hybrid DFT (HSE06) run on Ti₆Ga₂C [Fm-3m], (111) face, 4.7 Å slab finished: calculated VBM–CBM gap = 0.00 eV
sX-LDA run on Si₂GeSn [Ama2], (100) face, 8.0-Å-thick slab passivated with hydrogen finished: calculated VBM–CBM gap = 1.23 eV
hybrid DFT (HSE06) run on VTaO4 [P21/c], (010) surface, 4.7 Å film finished: calculated VBM–CBM gap = 2.96 eV
GLLB-SC run on MoSeTe [P6₃mc], 2D sheet, N = 2 layers finished: calculated VBM–CBM gap = 0.93 eV